First-principles data

yttrium tin vanadium sulfide (YSnVS5) in P4/nmm by r2SCAN+rVV10 -> V/N 21 Å^3/atom